| formula | symmetry | theory | modulus of elasticity in shear [GPa] | E [GPa] | Poisson's ratio | mass density [g/cc] | bulk modulus −V(∂P/∂V) [GPa] | universal anisotropy factor A_U | experiment |
|---|---|---|---|---|---|---|---|---|---|
| strontium phosphide (Sr3P2) | P-3m1 | r2SCAN+rVV10 | 17.2 | 44.6 | 0.29 | 3.55 | 28.7 | 5.5 | Sr3P2 (phase not stated): density 2.68 g/cm³ |
| Ba2SrWO6 | C2/m | r²SCAN | 37.8 | 102 | 0.35 | 6.73 | 113 | 1.4 | - |
| HfZrRh | Cmcm | r²SCAN | 59.6 | 158 | 0.32 | 10.9 | 148 | 0.15 | - |
| ordered Y3In0.5Al0.5 | P4/mmm | r²SCAN | 31.7 | 78.3 | 0.23 | 4.96 | 49.1 | 0.08 | - |